Computed values

orthorhombic scandium chromium carbide Sc2CrC3 [Pbam]; DFT-r2SCAN; bulk modulus: 178 GPa
La2GaP [Cmcm]; DFT-r2SCAN; bulk modulus: 62 GPa
triclinic gadolinium titanium oxide Gd7Ti8O26 [P1]; r2SCAN+U; bulk modulus: 127 GPa
Ca3Ta6O11 [P-3m1]; r2SCAN+rVV10; bulk modulus: 183 GPa